1. Pt₂TiSe₃Te₃ (P3m1, No. 156), Cl_Te defect (site 3 of 3), 1 in 12: HSE06+D3(BJ) net spin magnetization integrated over the cell 1.385 μB, highest spin magnetic moment among all atomic sites 0.433 μB